DFT results

rhombohedral ScNi2AsO6 (R3, #146) by r2SCAN+U and HSE06 => strongest infrared line wavenumber 439 cm^-1, IR intensity of the most intense mode 2129 km/mol, ΣI_IR 7963 km/mol, highest polar longitudinal optical phonon frequency 738 cm^-1
orthorhombic CdCu2SiSe2S2 (Fmm2, #42) by r²SCAN => single-crystal elastic constant C11 118 GPa, single-crystal elastic constant C12 42.4 GPa, single-crystal elastic constant C13 62.5 GPa, single-crystal elastic constant C22 130 GPa, single-crystal elastic constant C23 58.5 GPa, single-crystal elastic constant C33 91.1 GPa
tetragonal Ga2SbP (I-42d, #122), T/K = 600 by r²SCAN => heat-carrier mean free path (median) 140 nm, thermal-conductivity-weighted median phonon group velocity 2.4 km/s, median phonon lifetime (heat-carrying modes) 53 ps
monoclinic C5H6BiCl4N (Cc, #9) by r2SCAN+rVV10 and r2SCAN => strongest infrared line wavenumber 3370 cm^-1, IR intensity of the most intense mode 921 km/mol, ΣI_IR 3336 km/mol, highest polar longitudinal optical phonon frequency 3378 cm^-1